Computed values

| Crystal | Symmetry | Case | Theory | Work function Φ [eV] |
|---|---|---|---|---|
| MoGeSi | I4mm | (100) surface, 4.9 Å film | LDA | 5.0 |
| VHfO$_4$ | - | film, in (010) orientation,, thickness ≈ 13 Å, indexed as {110} in the underlying tetragonal cell, Se substituted for the outermost O | r2SCAN | 5.5 |